First-principles data

Q: What does DFT (PBEsol) give for the (10-11) surface of LaAu2 [P6/mmm] (13.5 Å film)?
A: The density of electronic states g(E) within roughly 0.2 eV on either side of the Fermi level is 0.820 states/eV per atom.

Q: What does DFT-LDA give for a (001) slab of Al₂Cu (approximately 13 Å thick, {111} in cubic notation, with rhodium replacing the outermost copper)?
A: The density of electronic states g(E) within roughly 0.2 eV on either side of the Fermi level is 0.394 states/eV per atom.

Q: What does PBE+D3(BJ) give for a sheet of ScPd5I2 [I4/mmm] (2 layers)?
A: The density of electronic states g(E) within roughly 0.2 eV on either side of the Fermi level is 0.494 states/eV per atom.

Q: What does r2SCAN+rVV10 give for a (010)-oriented Co₃NiSi₂ surface [P2₁/m] (5.5 Å thin film)?
A: The density of electronic states g(E) within roughly 0.2 eV on either side of the Fermi level is 1.170 states/eV per atom.

Q: What does DFT (PBE) give for a (110) film of Ni (about 9 Å thick, with Co for the outermost Ni)?
A: The density of electronic states g(E) within roughly 0.2 eV on either side of the Fermi level is 1.463 states/eV per atom, the spin polarization P close to the Fermi level is -77.67 % and the highest spin moment of any atom is 1.914 Bohr magnetons.

Q: What does DFT (PBEsol) give for a (0001)-oriented W₂Mo₅ surface [R3̄m] (6.3 Å thin film)?
A: The density of electronic states g(E) within roughly 0.2 eV on either side of the Fermi level is 0.990 states/eV per atom.

Task: estimate the DFT (PBEsol) result for a (110)-oriented L10 NiCu surface (7.0 Å thin film) (remark: doubtful).
Answer: density of electronic states g(E) within roughly 0.2 eV on either side of the Fermi level 1.384 states/eV per atom

Task: estimate the DFT-LDA result for a (100)-oriented YAlGe surface [Cmcm] (4.1 Å thin film).
Answer: density of electronic states g(E) within roughly 0.2 eV on either side of the Fermi level 0.433 states/eV per atom

Q: What does DFT (PBE) give for a (111)-oriented CaF2-type cobalt disilicide surface (18.3 Å thin film)?
A: The density of electronic states g(E) within roughly 0.2 eV on either side of the Fermi level is 0.468 states/eV per atom.

Q: What does DFT (PBE) give for the (11-20) surface of RhCu [P-6m2] (5.3 Å film)?
A: The density of electronic states g(E) within roughly 0.2 eV on either side of the Fermi level is 1.331 states/eV per atom.

Task: estimate the DFT (PBEsol) result for a (112̄0)-oriented Mg₂Sn₂As₃ surface [R3m] (10.1 Å thin film).
Answer: density of electronic states g(E) within roughly 0.2 eV on either side of the Fermi level 0.158 states/eV per atom

Q: What does vdW-DF-cx give for a nanosheet of VPtSe₂Te₂ [Cm] (1-layer slab)?
A: The density of electronic states g(E) within roughly 0.2 eV on either side of the Fermi level is 0.500 states/eV per atom, the spin polarization P close to the Fermi level is 54.40 % and the highest spin moment of any atom is 1.049 Bohr magnetons.

Q: What does DFT (PBE) give for a (001) film of Cd (about 11 Å thick, with Zn for the outermost Cd)?
A: The density of electronic states g(E) within roughly 0.2 eV on either side of the Fermi level is 0.454 states/eV per atom.

Task: estimate the DFT (PBEsol) result for HfTiC₂ [R3̄m].
Answer: density of electronic states g(E) within roughly 0.2 eV on either side of the Fermi level 0.151 states/eV per atom and average v_F 5.733 10⁵ m/s

Q: What does rev-vdW-DF2 give for TiWRh₂ [P4/mmm]?
A: The density of electronic states g(E) within roughly 0.2 eV on either side of the Fermi level is 0.884 states/eV per atom and the average v_F is 3.907 10⁵ m/s.

Q: What does DFT (PBE) give for a (110)-oriented TiWSi₄ surface [F222] (4.0 Å thin film)?
A: The density of electronic states g(E) within roughly 0.2 eV on either side of the Fermi level is 0.576 states/eV per atom.